Relaxed structures from a DFT study of Si on S's site in Ge4SeS3 (P-1)

They can include metastable forms and reference structures, such as a clean host or a free molecule. Learned potentials proposed many of the starting structures, and made any amorphous part.

A periodic cell (Ge32S23Se8Si, charge +4), relaxed in r2SCAN+rVV10 with forces of up to 0.14 eV/Å left:
64
Lattice="2.3529 -11.3034 -0.0003 -11.5463 -0.0593 -0.0006 -3.515 2.8268 -10.6645" pbc="T T T"
Ge -10.303 -3.928 -10.442
Ge -2.513 -1.561 -9.991
S -10.124 -1.892 -9.373
Ge -7.733 -1.592 -9.42
Ge -11.537 1.025 -9.399
Ge -6.893 -7.428 -9.333
Ge -5.652 1.192 -9.304
Ge -12.424 -7.511 -9.245
Ge -4.475 -4.588 -9.184
S -6.928 -5 -9.066
S -13.924 0.623 -9.067
S -9.279 -7.856 -9.023
S -3.372 -7.696 -9.005
S -4.633 -2.171 -9.017
S -8.015 0.752 -9.033
Si -11.508 -5.11 -8.608
Se -12.82 -3.249 -7.869
S -11.013 0.455 -7.074
S -9.981 -5.14 -7.007
Ge -10.655 -1.964 -6.976
Se -7.517 -2.148 -6.927
S -5.203 0.704 -6.941
Se -0.56 -7.859 -6.759
Se -6.383 -7.848 -6.838
S -4.169 -5.052 -6.765
Ge -7.47 -4.66 -6.783
Ge -9.623 -7.521 -6.662
Ge -3.85 -7.472 -6.652
Ge -5 -1.67 -6.66
Ge -8.641 0.9 -6.667
Ge -2.816 0.892 -6.681
Ge -2.05 -4.651 -5.742
Ge -7.605 -6.963 -4.273
Ge -9.916 -9.558 -3.965
Ge -4.057 -9.561 -4.048
Ge -5.52 -3.81 -4
Ge -8.915 -1.091 -3.948
Ge -3.153 -0.935 -3.93
Ge -1.912 -6.831 -3.797
Ge -11.167 -3.88 -3.845
S -3.09 -3.437 -3.757
Se -12.163 -0.787 -3.773
S -7.503 -9.274 -3.712
Se -5.208 -6.37 -3.656
Se -6.371 -0.754 -3.705
S -1.701 -9.199 -3.594
Se -10.993 -6.391 -3.558
S -8.813 -3.524 -3.634
S -4.574 -9.264 -1.598
S -8.158 -6.262 -1.569
S -5.813 -3.505 -1.638
S -9.318 -0.65 -1.567
S 1.225 -9.191 -1.542
S -0.19 -3.434 -1.481
S -3.455 -0.688 -1.528
Ge -7.006 -9.577 -1.367
Ge -4.705 -6.994 -1.362
S -2.482 -6.292 -1.416
Ge -8.23 -3.767 -1.311
Ge -2.621 -3.808 -1.281
Ge -1.175 -9.59 -1.191
Ge -5.85 -1.092 -1.189
Ge -0.197 -0.936 -1.242
Ge 1.026 -6.832 -1.132

A periodic cell (Ge32S23Se8Si, charge +3, atomic moments summing to 0.6 μB), relaxed in r2SCAN+rVV10:
64
Lattice="2.3529 -11.3034 -0.0003 -11.5463 -0.0593 -0.0006 -3.515 2.8268 -10.6645" pbc="T T T"
Ge -1.555 -7.346 -10.299
Ge -4.779 -4.391 -9.962
Ge -6.828 -7.413 -9.454
Ge -8.123 -1.841 -9.377
Ge -5.725 0.861 -9.423
S -3.572 -8.056 -9.308
Ge -2.291 -1.767 -9.334
Ge -11.41 1.005 -9.322
S -9.179 -7.878 -9.075
S -6.962 -4.979 -9.14
Ge -10.377 -4.684 -9.141
S -4.704 -2.101 -9.126
S -13.841 0.625 -9.117
S -8.1 0.58 -9.095
S -10.502 -2.279 -9.002
Si -12.681 -5.776 -8.476
S -3.134 -5.149 -7.59
Se -6.224 -7.728 -6.982
S -10.869 0.651 -6.958
S -5.152 0.655 -7.038
Ge -3.632 -7.528 -6.931
Se -0.54 -7.459 -6.946
S -9.588 -5.046 -6.877
Se -7.575 -2.121 -6.893
Se -1.799 -1.892 -6.77
Ge -2.815 1.138 -6.817
Ge -9.508 -7.433 -6.722
Ge -7.232 -4.633 -6.744
Ge -5.068 -1.766 -6.728
Ge -8.488 1.025 -6.717
Ge -10.783 -1.74 -6.646
Ge -1.724 -4.192 -5.699
Ge -9.831 -9.593 -3.995
Ge -4.229 -9.493 -3.983
Ge -8.85 -1.191 -3.989
Ge -3.111 -0.969 -3.983
Ge -7.687 -6.815 -3.921
Ge -1.886 -6.741 -3.915
Ge -10.969 -3.934 -3.895
Ge -5.492 -3.845 -3.934
S -1.814 -9.115 -3.714
Se -10.937 -6.456 -3.679
Se -5.182 -6.35 -3.736
S -3.028 -3.431 -3.689
Se -6.378 -0.704 -3.725
S -7.51 -9.227 -3.624
S -8.613 -3.595 -3.63
Se -12.144 -0.768 -3.593
S -4.659 -9.168 -1.592
S 1.036 -9.089 -1.561
S -5.775 -3.515 -1.553
S -9.213 -0.768 -1.572
S -3.543 -0.634 -1.627
S -8.069 -6.396 -1.528
S -2.378 -6.29 -1.514
S 0.037 -3.593 -1.523
Ge -1.417 -9.554 -1.361
Ge -7.008 -9.664 -1.277
Ge -4.831 -6.752 -1.208
Ge -10.432 -6.69 -1.211
Ge -8.15 -3.95 -1.234
Ge -2.346 -3.866 -1.247
Ge -11.498 -1.211 -1.172
Ge -5.903 -1.094 -1.213

A periodic cell (Ge32S23Se8Si, charge -2), relaxed in r2SCAN+rVV10 with forces of up to 0.21 eV/Å left:
64
Lattice="2.3529 -11.3034 -0.0003 -11.5463 -0.0593 -0.0006 -3.515 2.8268 -10.6645" pbc="T T T"
Ge -4.771 -4.392 -10.06
Ge -6.822 -7.436 -9.405
Ge -1.106 -7.372 -9.398
Ge -10.32 -4.698 -9.354
Ge -8.021 -1.816 -9.441
Ge -2.26 -1.764 -9.405
Ge -11.44 0.994 -9.358
Ge -5.622 1.044 -9.365
S -9.201 -7.902 -9.064
S -7.013 -5.049 -9.13
S -10.399 -2.251 -9.085
S -4.638 -2.084 -9.111
S -13.823 0.607 -9.067
S -8.032 0.613 -9.087
S -3.427 -7.839 -9.006
S -12.707 -5.048 -8.986
S -9.72 -5.058 -6.98
S -10.89 0.583 -7.006
S -5.117 0.587 -6.96
Se -6.329 -7.796 -6.91
Se -0.555 -7.783 -6.931
S -3.957 -5.04 -6.895
Se -7.499 -2.175 -6.939
Se -1.763 -2.111 -6.912
Ge -7.325 -4.703 -6.755
Ge -9.595 -7.458 -6.692
Ge -10.789 -1.824 -6.723
Ge -4.966 -1.828 -6.733
Ge -8.515 0.99 -6.732
Ge -2.765 0.995 -6.679
Ge -3.788 -7.359 -6.582
Ge -1.666 -4.673 -6.571
Ge -9.955 -9.528 -3.967
Ge -4.2 -9.529 -3.977
Ge -11.058 -3.875 -3.982
Ge -5.231 -3.927 -4.029
Ge -8.849 -1.141 -3.966
Ge -7.715 -6.742 -3.922
Ge -1.951 -6.724 -3.861
Ge -3.12 -1.083 -3.946
Se -10.953 -6.409 -3.821
S -1.825 -9.151 -3.74
Se -5.207 -6.427 -3.66
S -8.67 -3.53 -3.663
Se -6.358 -0.759 -3.73
Se -12.157 -0.736 -3.717
S -7.599 -9.15 -3.642
S -2.902 -3.465 -3.61
S -4.653 -9.22 -1.591
S 1.035 -9.082 -1.622
S -8.142 -6.336 -1.566
S -5.754 -3.546 -1.609
S 0.043 -3.471 -1.604
S -9.266 -0.694 -1.597
S -3.516 -0.606 -1.588
Si -2.301 -6.328 -1.463
Ge -1.353 -9.473 -1.41
Ge 0.973 -6.663 -1.351
Ge -7.008 -9.586 -1.286
Ge -8.148 -3.926 -1.297
Ge -2.366 -3.881 -1.251
Ge -4.694 -6.78 -1.154
Ge -11.62 -1.156 -1.232
Ge -5.849 -1.136 -1.229

A periodic cell (Ge32S23Se8Si), relaxed in r2SCAN+rVV10 with forces of up to 0.16 eV/Å left:
64
Lattice="2.3529 -11.3034 -0.0003 -11.5463 -0.0593 -0.0006 -3.515 2.8268 -10.6645" pbc="T T T"
Ge -1.146 -7.351 -9.514
Ge -10.378 -4.62 -9.454
Ge -6.754 -7.59 -9.36
Ge -8.049 -1.807 -9.415
Ge -2.234 -1.765 -9.423
Ge -11.462 0.969 -9.36
Ge -5.696 1.014 -9.429
Ge -4.326 -4.688 -9.294
S -9.156 -7.913 -9.083
S -3.477 -7.846 -9.102
S -6.787 -5.141 -9.06
S -12.862 -5.004 -9.106
S -4.6 -2.26 -9.106
S -10.413 -2.214 -9.089
S -13.855 0.596 -9.096
S -8.088 0.609 -9.078
S -9.753 -5.039 -7.075
Se -0.553 -7.75 -7.026
S -10.913 0.583 -6.997
S -5.157 0.61 -7.045
Se -6.309 -7.845 -6.863
S -3.977 -5.05 -6.932
Se -7.525 -2.19 -6.943
Se -1.77 -2.107 -6.924
Ge -3.767 -7.467 -6.693
Ge -9.594 -7.438 -6.741
Ge -7.428 -4.691 -6.669
Ge -1.59 -4.654 -6.695
Ge -10.807 -1.817 -6.696
Ge -4.997 -1.787 -6.749
Ge -8.534 0.926 -6.69
Ge -2.792 1.025 -6.735
Ge -1.764 -6.782 -4.162
Ge -9.855 -9.523 -3.98
Ge -11.107 -3.913 -3.956
Ge -5.332 -3.842 -3.951
Ge -8.897 -1.143 -3.95
Ge -3.171 -0.914 -3.969
Ge -4.172 -9.477 -3.929
S -1.76 -9.149 -3.792
Se -10.808 -6.434 -3.766
Se -6.384 -0.734 -3.753
Ge -7.448 -6.776 -3.744
S -3.034 -3.291 -3.693
Se -12.163 -0.74 -3.749
S -7.467 -9.17 -3.592
S -8.746 -3.535 -3.637
Se -4.82 -6.295 -3.459
Si -2.796 -6.19 -2
S 1.139 -9.136 -1.629
S -5.805 -3.495 -1.581
S -0.12 -3.527 -1.616
S -9.301 -0.759 -1.58
S -3.54 -0.538 -1.591
S -4.57 -9.344 -1.496
S -8.042 -6.359 -1.467
Ge -1.299 -9.416 -1.433
Ge -2.569 -3.788 -1.37
Ge -10.456 -6.794 -1.275
Ge -8.183 -3.898 -1.264
Ge -0.144 -1.129 -1.265
Ge -6.971 -9.673 -1.229
Ge -5.898 -1.055 -1.245
Ge -4.416 -7.133 -0.45

A periodic cell (Ge32S23Se8Si, charge +2), relaxed in r2SCAN+rVV10 with forces of up to 0.11 eV/Å left:
64
Lattice="2.3529 -11.3034 -0.0003 -11.5463 -0.0593 -0.0006 -3.515 2.8268 -10.6645" pbc="T T T"
Ge -1.141 -7.328 -9.551
Ge -2.264 -1.747 -9.468
Ge -6.829 -7.559 -9.378
Ge -10.409 -4.602 -9.444
Ge -4.451 -4.6 -9.352
Ge -8.076 -1.783 -9.436
Ge -11.447 0.971 -9.356
Ge -5.708 0.971 -9.413
S -4.649 -2.206 -9.153
S -3.483 -7.856 -9.149
S -6.863 -5.093 -9.079
S -12.88 -4.995 -9.136
S -10.446 -2.203 -9.116
S -13.858 0.607 -9.114
S -8.108 0.636 -9.08
S -9.203 -7.91 -9.049
S -9.81 -5.025 -7.066
S -5.172 0.641 -7.054
Se -0.529 -7.79 -6.991
S -4.059 -4.99 -7.017
Se -1.795 -2.082 -6.953
S -10.923 0.597 -6.988
Se -6.346 -7.802 -6.889
Se -7.574 -2.129 -6.943
Ge -1.69 -4.578 -6.778
Ge -5.05 -1.762 -6.766
Ge -2.79 0.949 -6.761
Ge -9.556 -7.416 -6.707
Ge -3.869 -7.394 -6.729
Ge -10.799 -1.807 -6.724
Ge -8.542 0.944 -6.692
Ge -7.497 -4.623 -6.641
Ge -1.51 -6.653 -4.759
Ge -10.988 -3.878 -4.056
Ge -5.299 -3.796 -3.994
Ge -9.901 -9.567 -3.94
Ge -8.818 -1.077 -3.948
Ge -3.08 -0.895 -3.941
Ge -7.516 -6.792 -3.825
Se -10.749 -6.402 -3.826
S -2.968 -3.304 -3.815
Ge -4.323 -9.383 -3.737
Se -4.86 -6.303 -3.666
S -8.643 -3.484 -3.687
Se -12.089 -0.772 -3.744
Se -6.298 -0.619 -3.71
S -7.521 -9.181 -3.586
S -2.061 -8.468 -3.102
Si -2.927 -6.573 -2.236
S -0.035 -3.589 -1.697
Ge -2.383 -4.08 -1.598
S -5.756 -3.509 -1.617
S -9.277 -0.76 -1.567
S 1.195 -9.164 -1.537
S -8.048 -6.344 -1.527
S -3.439 -0.687 -1.548
S -4.776 -9.315 -1.372
Ge -10.441 -6.787 -1.26
Ge -8.145 -3.883 -1.317
Ge -11.636 -1.231 -1.267
Ge -7.138 -9.687 -1.195
Ge -5.833 -1.101 -1.228
Ge -1.066 -9.686 -0.797
Ge -4.527 -7.113 -0.427

A periodic cell (Ge32S23Se8Si, charge +4), relaxed in r2SCAN+rVV10 with forces of up to 0.12 eV/Å left:
64
Lattice="2.3529 -11.3034 -0.0003 -11.5463 -0.0593 -0.0006 -3.515 2.8268 -10.6645" pbc="T T T"
Ge -6.907 -7.397 -9.55
Ge -12.591 -7.562 -9.528
Ge -4.584 -4.703 -9.467
Ge -10.126 -4.697 -9.372
Ge -8.055 -1.747 -9.432
Ge -11.419 1.001 -9.38
Ge -13.588 -1.806 -9.337
Ge -5.931 1.013 -9.302
S -3.44 -7.961 -9.241
S -9.246 -7.877 -9.13
S -12.597 -5.143 -9.139
S -6.948 -4.957 -9.14
S -10.361 -2.261 -9.087
S -4.494 -2.227 -9.093
S -8.176 0.682 -9.062
S -13.788 0.583 -8.997
S -3.981 -5.039 -7.154
S -5.168 0.619 -7.147
Se -6.414 -7.751 -7.003
S -9.735 -5.082 -6.982
Se -7.582 -2.122 -6.96
S -10.93 0.57 -6.999
Se -0.468 -7.86 -6.929
Se -1.714 -2.222 -6.871
Ge -3.937 -7.438 -6.836
Ge -1.624 -4.72 -6.775
Ge -9.44 -7.467 -6.739
Ge -7.369 -4.655 -6.727
Ge -10.722 -1.836 -6.688
Ge -2.755 0.889 -6.661
Ge -5.146 -1.729 -6.572
Ge -8.614 1.039 -6.601
Ge -1.854 -7.209 -4.824
Ge -4.142 -9.541 -4.029
Ge -7.823 -6.791 -3.958
Ge -5.387 -3.874 -3.997
Ge -8.95 -1.15 -3.968
Ge -9.845 -9.492 -3.94
S -1.699 -9.422 -3.889
Ge -3.074 -1.185 -3.861
Se -5.329 -6.363 -3.848
Se -6.42 -0.752 -3.823
S -7.471 -9.177 -3.726
Ge -11.307 -3.768 -3.667
Se -12.143 -0.756 -3.749
S -2.967 -3.785 -3.642
S -8.879 -3.567 -3.593
Se -0.455 -6.148 -2.814
Si -2.573 -5.29 -2.085
S -4.482 -9.063 -1.672
S -5.828 -3.524 -1.65
S 1.239 -9.201 -1.557
S -8.085 -6.353 -1.586
S -3.478 -0.705 -1.566
S -9.191 -0.586 -1.608
Ge -1.203 -9.54 -1.46
Ge -6.876 -9.471 -1.371
Ge -4.732 -6.623 -1.395
Ge -8.199 -3.936 -1.268
S 0.19 -3.163 -1.26
Ge -5.883 -1.106 -1.33
Ge -11.546 -0.832 -1.251
Ge -10.208 -6.99 -0.646
Ge -1.773 -3.812 -0.24

A periodic cell (Ge32S23Se8Si, charge -1, atomic moments summing to 0.6 μB), relaxed in r2SCAN+rVV10 with forces of up to 0.15 eV/Å left:
64
Lattice="2.3529 -11.3034 -0.0003 -11.5463 -0.0593 -0.0006 -3.515 2.8268 -10.6645" pbc="T T T"
Ge -4.745 -4.396 -10.011
Ge -6.796 -7.442 -9.398
Ge -1.082 -7.381 -9.406
Ge -10.315 -4.633 -9.392
Ge -8.024 -1.785 -9.424
Ge -2.258 -1.764 -9.391
Ge -11.442 0.987 -9.355
Ge -5.634 1.048 -9.364
S -9.182 -7.898 -9.088
S -6.973 -5.04 -9.134
S -10.411 -2.214 -9.072
S -4.636 -2.095 -9.101
S -13.828 0.604 -9.063
S -8.045 0.634 -9.08
S -3.416 -7.835 -9.024
S -12.67 -5.045 -9.009
S -9.716 -5.066 -7.044
S -10.901 0.599 -6.997
S -5.124 0.6 -6.965
Se -6.323 -7.792 -6.904
Se -0.545 -7.775 -6.936
S -3.941 -5.045 -6.933
Se -7.507 -2.17 -6.936
Se -1.765 -2.114 -6.895
Ge -7.328 -4.694 -6.76
Ge -9.584 -7.461 -6.732
Ge -10.795 -1.807 -6.7
Ge -4.979 -1.813 -6.722
Ge -8.525 0.989 -6.72
Ge -2.765 1.004 -6.686
Ge -3.784 -7.365 -6.626
Ge -1.657 -4.672 -6.593
Ge -4.17 -9.554 -4.023
Ge -9.952 -9.53 -3.978
Ge -11.101 -3.877 -3.959
Ge -5.262 -3.908 -3.995
Ge -8.861 -1.146 -3.969
Ge -3.123 -1.073 -3.962
Ge -7.732 -6.77 -3.935
Ge -2.003 -6.722 -3.875
Se -11.007 -6.397 -3.751
S -1.817 -9.137 -3.721
Se -5.217 -6.431 -3.654
S -8.709 -3.537 -3.653
Se -6.36 -0.772 -3.725
Se -12.158 -0.739 -3.728
S -7.59 -9.167 -3.642
S -2.923 -3.459 -3.615
S -4.659 -9.246 -1.606
S 1.069 -9.102 -1.618
S -8.125 -6.345 -1.573
S -5.774 -3.549 -1.596
S -0.006 -3.454 -1.583
S -9.277 -0.699 -1.595
S -3.505 -0.617 -1.591
Ge -1.32 -9.506 -1.376
Si -2.274 -6.303 -1.426
Ge -7.029 -9.604 -1.288
Ge 1.042 -6.694 -1.272
Ge -8.167 -3.921 -1.291
Ge -2.376 -3.857 -1.265
Ge -4.637 -6.897 -1.223
Ge -11.64 -1.125 -1.234
Ge -5.85 -1.134 -1.223

A periodic cell (Ge32S23Se8Si, charge +1, atomic moments summing to 0.6 μB), relaxed in r2SCAN+rVV10:
64
Lattice="2.3529 -11.3034 -0.0003 -11.5463 -0.0593 -0.0006 -3.515 2.8268 -10.6645" pbc="T T T"
Ge -1.108 -7.399 -9.5
Ge -10.342 -4.567 -9.455
Ge -6.739 -7.622 -9.368
Ge -8.054 -1.78 -9.422
Ge -2.24 -1.762 -9.431
Ge -11.46 0.95 -9.361
Ge -5.692 1.015 -9.414
Ge -4.32 -4.661 -9.319
S -9.14 -7.929 -9.094
S -3.452 -7.842 -9.084
S -6.763 -5.14 -9.093
S -12.736 -5.035 -9.104
S -4.602 -2.255 -9.107
S -10.421 -2.199 -9.083
S -13.858 0.586 -9.089
S -8.097 0.621 -9.077
S -9.746 -5.059 -7.132
Se -0.526 -7.777 -7.011
S -3.955 -5.042 -6.97
Se -7.53 -2.176 -6.955
S -10.925 0.586 -6.99
S -5.163 0.612 -7.037
Se -6.305 -7.831 -6.87
Se -1.765 -2.122 -6.928
Ge -9.569 -7.464 -6.759
Ge -3.775 -7.452 -6.691
Ge -7.432 -4.669 -6.682
Ge -1.575 -4.651 -6.68
Ge -10.811 -1.811 -6.675
Ge -5.003 -1.782 -6.742
Ge -8.546 0.935 -6.688
Ge -2.79 1.001 -6.725
Ge -1.75 -6.808 -4.127
Ge -9.843 -9.524 -3.978
Ge -5.37 -3.797 -3.974
Ge -8.915 -1.127 -3.955
Ge -3.169 -0.902 -3.985
Ge -4.169 -9.478 -3.944
Ge -11.145 -3.902 -3.948
S -1.756 -9.146 -3.775
Ge -7.494 -6.774 -3.763
Se -12.165 -0.741 -3.758
Se -10.851 -6.427 -3.735
S -8.776 -3.528 -3.654
S -3.06 -3.281 -3.717
Se -6.393 -0.724 -3.747
S -7.464 -9.167 -3.578
Se -4.883 -6.273 -3.542
Si -2.938 -6.144 -2.066
S 1.159 -9.144 -1.616
S -5.823 -3.485 -1.601
S -0.173 -3.531 -1.619
S -9.325 -0.759 -1.577
S -3.531 -0.537 -1.603
S -4.599 -9.348 -1.49
S -8.045 -6.344 -1.479
Ge -1.268 -9.431 -1.4
Ge -2.627 -3.765 -1.396
Ge -8.205 -3.886 -1.284
Ge -0.175 -1.124 -1.267
Ge -7.002 -9.682 -1.223
Ge -10.437 -6.806 -1.227
Ge -5.892 -1.054 -1.242
Ge -4.401 -7.226 -0.434

A periodic cell (Ge32S23Se8Si, charge +3, atomic moments summing to 0.6 μB), relaxed in r2SCAN+rVV10:
64
Lattice="2.3529 -11.3034 -0.0003 -11.5463 -0.0593 -0.0006 -3.515 2.8268 -10.6645" pbc="T T T"
Ge -6.895 -7.426 -9.496
Ge -1.184 -7.375 -9.544
Ge -8.031 -1.691 -9.464
Ge -4.517 -4.729 -9.378
Ge -10.154 -4.646 -9.386
Ge -11.43 1 -9.363
Ge -5.833 1.13 -9.432
Ge -13.622 -1.794 -9.345
S -3.549 -7.694 -9.205
S -9.255 -7.877 -9.12
S -12.618 -5.044 -9.114
S -6.899 -4.981 -9.134
S -10.363 -2.226 -9.089
S -4.495 -2.243 -9.093
S -8.134 0.707 -9.082
S -13.805 0.589 -9.012
S -5.192 0.667 -7.135
Se -6.435 -7.75 -6.967
S -9.731 -5.064 -7.006
S -3.997 -4.976 -7.041
Se -7.553 -2.107 -6.985
S -10.916 0.584 -6.99
Se -0.527 -7.829 -6.947
Se -1.714 -2.169 -6.861
Ge -3.946 -7.38 -6.829
Ge -9.491 -7.457 -6.744
Ge -1.627 -4.663 -6.725
Ge -7.361 -4.64 -6.742
Ge -10.721 -1.813 -6.697
Ge -5.109 -1.681 -6.658
Ge -2.817 0.915 -6.673
Ge -8.576 1.026 -6.657
Ge -1.857 -7.233 -4.797
Ge -4.127 -9.585 -4.04
Ge -5.331 -3.907 -3.979
Ge -9.875 -9.508 -3.914
Ge -7.862 -6.794 -3.929
Se -5.374 -6.396 -3.856
Ge -8.94 -1.146 -3.947
S -1.69 -9.436 -3.845
Ge -3.072 -1.258 -3.812
Se -6.423 -0.779 -3.777
S -7.505 -9.185 -3.706
Ge -11.247 -3.77 -3.734
Se -12.168 -0.756 -3.705
S -2.916 -3.885 -3.597
S -8.831 -3.565 -3.605
Se -0.199 -6.204 -3.05
Si -2.386 -5.515 -2.176
S -4.512 -9.121 -1.683
S -8.093 -6.351 -1.558
S -5.821 -3.541 -1.63
S -9.236 -0.607 -1.578
S 1.234 -9.198 -1.52
Ge -4.615 -6.714 -1.456
S -3.491 -0.706 -1.522
Ge -1.208 -9.551 -1.403
Ge -6.918 -9.492 -1.356
Ge -8.197 -3.924 -1.265
S 0.127 -3.251 -1.319
Ge -5.9 -1.132 -1.277
Ge -11.585 -0.934 -1.19
Ge -10.264 -6.939 -0.709
Ge -1.896 -3.956 -0.323

A periodic cell (Ge32S23Se8Si, charge +3, atomic moments summing to 0.6 μB), relaxed in r2SCAN+rVV10 with forces of up to 0.16 eV/Å left:
64
Lattice="2.3529 -11.3034 -0.0003 -11.5463 -0.0593 -0.0006 -3.515 2.8268 -10.6645" pbc="T T T"
Ge -2.346 -1.656 -9.711
Ge -1.157 -7.388 -9.527
Ge -6.922 -7.489 -9.437
Ge -10.26 -4.728 -9.351
Ge -11.527 1.009 -9.391
Ge -5.715 1.018 -9.352
Ge -4.491 -4.85 -9.305
S -4.82 -2.393 -9.241
Ge -8.162 -1.661 -9.167
S -9.281 -7.882 -9.061
S -3.507 -7.876 -9.119
S -12.699 -5.05 -9.132
S -10.377 -2.255 -9.122
S -13.942 0.638 -9.109
S -8.133 0.631 -9.063
S -6.907 -5.089 -9.023
Se -1.862 -2.151 -7.125
S -9.766 -5.072 -6.978
S -3.993 -5.075 -6.968
S -11.034 0.612 -7.013
S -5.206 0.589 -7.016
Se -6.385 -7.839 -6.914
Se -0.572 -7.832 -6.935
Se -7.591 -2.202 -6.876
Ge -1.621 -4.628 -6.77
Ge -9.579 -7.47 -6.673
Ge -3.873 -7.487 -6.739
Ge -10.939 -1.777 -6.686
Ge -5.101 -1.783 -6.696
Ge -2.81 0.902 -6.703
Ge -7.4 -4.758 -6.644
Ge -8.675 0.958 -6.602
Ge -1.654 -6.968 -4.68
Ge -9.865 -9.561 -3.983
Ge -4.142 -9.494 -3.992
Ge -7.563 -6.821 -3.968
Ge -11.123 -3.93 -3.958
Ge -3.113 -1.086 -3.998
Ge -5.327 -3.879 -3.876
Ge -8.917 -1.144 -3.934
S -1.731 -9.227 -3.801
Se -12.15 -0.79 -3.771
Se -6.402 -0.726 -3.766
S -7.474 -9.226 -3.671
Se -10.934 -6.43 -3.718
Se -5.026 -6.374 -3.583
S -8.761 -3.549 -3.619
S -2.948 -3.5 -3.586
S -4.568 -9.187 -1.555
S 1.195 -9.2 -1.595
S -8.064 -6.384 -1.6
S -9.257 -0.715 -1.573
S -3.544 -0.584 -1.618
S -5.822 -3.513 -1.537
S -0.06 -3.471 -1.528
Ge -1.238 -9.458 -1.431
Ge -6.99 -9.619 -1.309
Ge -8.201 -3.975 -1.293
Ge -2.401 -3.345 -1.298
Ge -11.621 -1.089 -1.257
Ge -5.92 -1.063 -1.283
Ge -10.422 -6.872 -1.238
Ge -4.929 -6.886 -1.121
Si -2.997 -5.413 -0.108

A periodic cell (Ge32S23Se8Si, charge +2), relaxed in r2SCAN+rVV10:
64
Lattice="2.3529 -11.3034 -0.0003 -11.5463 -0.0593 -0.0006 -3.515 2.8268 -10.6645" pbc="T T T"
Ge -1.234 -7.341 -9.563
Ge -6.89 -7.426 -9.477
Ge -8.047 -1.706 -9.492
Ge -4.526 -4.678 -9.359
Ge -10.199 -4.611 -9.398
Ge -11.451 0.995 -9.361
Ge -5.758 1.155 -9.438
Ge -13.674 -1.789 -9.342
S -3.584 -7.619 -9.183
S -9.261 -7.879 -9.123
S -12.648 -5.014 -9.108
S -6.908 -4.984 -9.123
S -10.412 -2.206 -9.078
S -4.538 -2.21 -9.092
S -8.113 0.69 -9.113
S -13.833 0.594 -9.027
Se -6.441 -7.762 -6.966
Se -0.555 -7.818 -6.963
S -9.76 -5.053 -7.022
S -4.027 -4.934 -7.014
Se -7.575 -2.107 -6.984
S -10.921 0.599 -6.998
S -5.213 0.701 -7.042
Ge -9.533 -7.447 -6.752
Ge -3.955 -7.339 -6.829
Se -1.752 -2.152 -6.85
Ge -7.388 -4.633 -6.735
Ge -1.656 -4.642 -6.707
Ge -10.755 -1.799 -6.696
Ge -2.834 0.932 -6.668
Ge -8.562 1.007 -6.712
Ge -5.126 -1.656 -6.645
Ge -1.861 -7.22 -4.773
Ge -4.099 -9.616 -4.063
Ge -5.292 -3.935 -3.978
Ge -8.894 -1.163 -3.964
Ge -9.89 -9.509 -3.909
Ge -7.881 -6.806 -3.916
Se -5.391 -6.418 -3.866
S -1.673 -9.428 -3.828
Ge -11.216 -3.79 -3.761
Ge -3.047 -1.315 -3.799
Se -6.378 -0.804 -3.764
S -7.52 -9.193 -3.703
Se -12.158 -0.755 -3.749
S -2.889 -3.95 -3.567
S -8.794 -3.583 -3.628
Se -0.095 -6.235 -3.138
Si -2.283 -5.628 -2.184
S -4.502 -9.17 -1.7
S -5.804 -3.563 -1.622
S -9.223 -0.634 -1.601
S 1.238 -9.196 -1.507
Ge -4.532 -6.769 -1.506
S -8.09 -6.35 -1.547
S -3.465 -0.716 -1.512
Ge -1.198 -9.564 -1.377
Ge -6.904 -9.522 -1.363
S 0.112 -3.285 -1.376
Ge -8.195 -3.916 -1.279
Ge -5.875 -1.158 -1.252
Ge -11.589 -0.965 -1.225
Ge -10.274 -6.92 -0.717
Ge -1.984 -3.976 -0.407

A periodic cell (Ge32S23Se8Si, charge +1, atomic moments summing to 0.6 μB), relaxed in r2SCAN+rVV10:
64
Lattice="2.3529 -11.3034 -0.0003 -11.5463 -0.0593 -0.0006 -3.515 2.8268 -10.6645" pbc="T T T"
Ge -6.876 -7.41 -9.492
Ge -1.142 -7.341 -9.51
Ge -10.312 -4.585 -9.453
Ge -8.097 -1.723 -9.519
Ge -5.794 1.128 -9.481
Ge -4.457 -4.746 -9.37
Ge -13.654 -1.811 -9.411
Ge -11.466 1.036 -9.387
S -9.245 -7.841 -9.156
S -3.521 -7.701 -9.165
S -6.871 -4.987 -9.153
S -12.719 -4.999 -9.103
S -4.523 -2.256 -9.136
S -10.454 -2.164 -9.102
S -13.839 0.594 -9.061
S -8.145 0.689 -9.139
S -9.771 -5.018 -7.09
S -5.234 0.683 -7.116
Se -6.391 -7.751 -6.987
Se -0.605 -7.776 -7.009
S -4.005 -4.983 -7.011
Se -7.561 -2.104 -7.031
S -10.949 0.634 -7.02
Se -1.759 -2.129 -6.91
Ge -9.622 -7.419 -6.799
Ge -3.876 -7.393 -6.75
Ge -7.407 -4.641 -6.786
Ge -1.613 -4.658 -6.722
Ge -10.789 -1.766 -6.714
Ge -5.111 -1.667 -6.703
Ge -8.58 1.03 -6.731
Ge -2.857 1.013 -6.72
Ge -1.8 -6.886 -4.207
Ge -7.875 -6.736 -4.065
Ge -5.37 -3.879 -4.051
Ge -9.962 -9.563 -4.008
Ge -4.118 -9.479 -4.022
Ge -8.884 -1.05 -3.997
Ge -11.173 -3.843 -3.904
Se -10.955 -6.397 -3.818
Se -5.41 -6.359 -3.825
Ge -3.057 -1.349 -3.797
Se -6.361 -0.689 -3.773
S -1.72 -9.224 -3.712
S -7.603 -9.131 -3.749
S -8.785 -3.459 -3.701
Se -12.147 -0.803 -3.711
S -2.999 -3.891 -3.523
Si -2.614 -5.674 -2.151
S -4.612 -9.02 -1.68
S -8.224 -6.302 -1.669
S -5.85 -3.516 -1.681
S 1.153 -9.134 -1.633
S -9.229 -0.582 -1.625
S 0.14 -3.384 -1.463
S -3.48 -0.718 -1.526
Ge -6.992 -9.452 -1.39
Ge -4.797 -6.591 -1.379
Ge -1.219 -9.557 -1.337
Ge 0.987 -6.709 -1.324
Ge -8.239 -3.881 -1.345
Ge -5.895 -1.109 -1.263
Ge -11.562 -1.031 -1.208
Ge -1.906 -4.06 -0.474
